Calculated properties

| formula | system | theory | remark | result |
|---|---|---|---|---|
| adsorbate-free (010) face of NiSi (Miller indices referred to the Pnma cell with b shortest) | MoCl5 adsorbed on a full inhibitor layer of butanethiol (bound by BuSH → C4H9S* + H*; 4.4 per nm²), less one molecule per cell,, 1.13 nm² supercell | r2SCAN+rVV10 | the reference layer relaxed to a lower form; the slab has a lower form | shortest distance from the molecule's Mo to an inhibitor's S 2.69 Å; shortest distance from the molecule's Mo to an inhibitor's H 1.92 Å; shortest distance from the molecule's Cl to the surface's Ni 2.29 Å; height of the precursor's Mo above the undisturbed layer's top heavy atom -2.1 Å; net Bader charge of the adsorbed molecule -1.12 e |
| bare TiN(100) | MoO2Cl2 adsorbed on a full inhibitor layer of 1,2-ethanedithiol (bound by ethanedithiol → C2H5S2* + ½ H2; 3.4 per nm²), 1.78 nm² cell | r2SCAN+rVV10 | the inhibitors move aside, over an unknown barrier; the reference layer relaxed to a lower form | shortest distance from the molecule's Mo to an inhibitor's S 2.49 Å; shortest distance from the molecule's O to the surface's Ti 1.80 Å; height of the precursor's Mo above the undisturbed layer's top heavy atom 0.0 Å; net Bader charge of the adsorbed molecule -0.85 e |